| compound | symmetry | system | functional | remark | ⁶⁹Ga isotropic hyperfine coupling [MHz] | dipolar hyperfine coupling T(⁶⁹Ga) (A∥ = A_iso + 2T) [MHz] |
|---|---|---|---|---|---|---|
| wurtzite GaN | P6_3mc, No. 186 | complex of manganese substituting for gallium and oxygen substituting for nitrogen, charge +1, spin 2, about Cs symmetry, nucleus: Ga with 4 N at 1.94 to 1.98 Å, 3.13 Å from the atom with the most spin, mean of 2 alike | PBEsol on HSE06 geometries | the isotropic part lacks core polarization | 10.7 | 0.69 |
| beta-Ga2O3 | C2/m | Mg on Ga's site next to Mg on Ga's site, charge 0, spin 1, on the Ga site with 4 O at a mean 1.84 Å and the Ga site with 6 O at a mean 2.00 Å, about C1 symmetry, nucleus: Ga with 4 O at 1.82 to 1.88 Å, 1.88 Å from the atom with the most spin | HSE06 | the isotropic part lacks core polarization | -38.3 | -0.57 |